Calculated properties

Pb4S3Se (Fmm2), neutral selenium-site vacancy, 32-atom cell, from the pure elements by DFT-r2SCAN => formation energy 2.42 eV
In6N5As (Cm), neutral hydrogen in an interstitial position, 36-atom cell, from the pure elements by DFT-PBEsol => formation energy 0.10 eV
La3YNi8 (Cm), neutral lanthanum-site vacancy (next to 1 La, 12 Ni and 3 Y), 36-atom cell, from the pure elements by PET-OMat-S (machine-learned potential) => formation energy -0.02 eV
TaNb5C3 (R3), neutral tantalum self-interstitial, 36-atom cell, from the pure elements by DFT-r2SCAN => formation energy 7.19 eV
Nb2Ru3In (P4/mmm), neutral indium-site vacancy, 24-atom cell, from the pure elements by DFT-HSE06 (remark: doubtful: it includes the strain energy of another functional's geometry) => formation energy 1.31 eV
Ni2AuSn4 (R-3m), neutral tin-on-nickel antisite defect, 28-atom cell, from the pure elements by DFT (LDA) (remark: doubtful: it includes the strain energy of another functional's geometry) => formation energy 1.54 eV
MgCu2GeSe4 (I-42m), neutral copper-site vacancy, 32-atom cell, from the pure elements by vdW-DF-cx (remark: doubtful: it includes the strain energy of another functional's geometry) => formation energy 0.00 eV
Ru6ZnSi5 (C2/m), neutral Zn-on-Ru antisite (next to 6 Ru, 6 Si and 2 Zn), 24-atom cell, from the pure elements by r2SCAN+SOC (remark: doubtful: it includes the strain energy of another functional's geometry) => formation energy 2.27 eV
WMo3S2Se6 (Pm), neutral selenium-site vacancy (site 2 of 6), 24-atom cell, from the pure elements by r2SCAN+rVV10 => formation energy 3.07 eV
La4Zn2In (R-3m), neutral oxygen in an interstitial position, 28-atom cell, from the pure elements by DFT-PBEsol => formation energy -4.91 eV
Ca2CoNi3As4 (P-4m2), neutral Ni interstitial, 30-atom cell, from the pure elements by TM (remark: doubtful: it includes the strain energy of another functional's geometry) => formation energy 1.60 eV
YScAg4 (Cmmm), neutral scandium-on-silver antisite defect (next to 5 Ag, 3 Sc and 2 Y), 36-atom cell, from the pure elements by r2SCAN+D3(BJ)-ATM => formation energy 1.21 eV